First-principles data

Calculations on AlGaN$_3$Y (space group Cm) with HSE (remark: doubtful: it includes the strain energy of another functional's geometry) yield an energy relative to the ordered Cc structure of 1.646 meV per atom.

With SevenNet-l3i5 (machine-learned potential), we obtain for AlGa$_2$N$_3$ (space group Imm2) an energy relative to the ordered Cc structure of 0.238 meV per atom.

Calculations on AlGa$_2$Sb$_3$ (space group Cm) (Cm order) with PET-MAD-S 1.6+D3(BJ) (machine-learned potential) yield an energy relative to the ordered Cc structure of -0.689 meV per atom.